Task: estimate the PBEsol on HSE06 bands with spin–orbit coupling result for tetragonal ordered Ge0.125Si0.875 (I-42m) (+3% (001) biaxial strain).
Answer: component of the hole mobility tensor normal to the strained plane at 300 K 10150 cm²/(V s)

Task: estimate the PBEsol on HSE06 bands with spin–orbit coupling result for orthorhombic ordered Sc0.75In0.25N (Pmmm) (+1.2% (010) biaxial strain) (remark: doubtful).
Answer: component of the hole mobility tensor normal to the strained plane at 300 K 197.7 cm²/(V s)

Q: What does PBEsol on HSE06 bands with spin–orbit coupling give for monoclinic B4N3P (Cm) (-0.5% (001) biaxial strain) (remark: doubtful)?
A: The component of the hole mobility tensor normal to the strained plane at 300 K is 246.1 cm²/(V s).

Q: What does PBEsol on HSE06 bands with spin–orbit coupling give for monoclinic GeSi3C3Sn (Cm) (-0.5% (010) biaxial strain) (remark: doubtful)?
A: The component of the hole mobility tensor normal to the strained plane at 300 K is 55.34 cm²/(V s).

Q: What does PBEsol on HSE06 bands with spin–orbit coupling give for InAlPAs (R3m) (remark: doubtful)?
A: The component of the hole mobility tensor normal to the strained plane at 300 K is 95.45 cm²/(V s).

Q: What does PBEsol on HSE06 bands with spin–orbit coupling give for MgTe (F-43m) (-3% biaxial strain in the (111) plane) (remark: doubtful)?
A: The component of the hole mobility tensor normal to the strained plane at 300 K is 22.88 cm²/(V s).